Simulation summary

crystal	space group	case	functional	remark	result
LiTaN2	I-42d	-	PBEsol	-	bulk modulus B 79 GPa
A15 Ta3Au	Pm-3n	-0.5% biaxial strain in the (001) plane	MACE-MPA-0 (machine-learned potential)	without LO-TO splitting	highest Γ-point phonon frequency 90 1/cm